| compound | system | method | remark | isotropic ¹¹⁵In hyperfine coupling [MHz] | principal ¹¹⁵In hyperfine value (smallest in size) [MHz] | principal ¹¹⁵In hyperfine value (middle in size) [MHz] | principal ¹¹⁵In hyperfine value (largest in size) [MHz] |
|---|---|---|---|---|---|---|---|
| low-density amorphous structure of InGaZnO4 at 4.75 grams per cubic centimetre | In atom (neighbours O at 2.11, 2.13, 2.20, 2.24, 2.25 and 2.38 Å; nearest metal Ga at 3.04 Å; 3.68 Å from the defect) at interstitial H (charge 0; as a hydroxyl; nearest metals Ga at 2.4 Å, Zn at 2.6 Å, In at 2.7 Å, Ga at 3.2 Å and Zn at 3.2 Å) | DFT (r2SCAN) | not checked against measurements; a learned potential made the glass; it may ionize in a larger cell; this method's Ga and In couplings were 30 to 70% too small in two measured radicals; the isotropic part lacks core polarization | 237 | 236 | 237 | 239 |